First-principles data

According to r2SCAN, Cu3InO2 (R-3m) (+2.4% biaxial strain parallel to (0001)) has a volume of 16.0 Å³/atom.
According to PBEsol, TiCoCu2 (P4mm) (+0.5% biaxial strain in the (001) plane) has a volume of 12.2 Å³/atom.
At the r2SCAN level, ZnCdS2 (P-4m2) shows a volume of 22.2 Å³/atom.
According to PBEsol, HfTiAl3C4 (P-6m2) has a volume of 11.1 Å³/atom.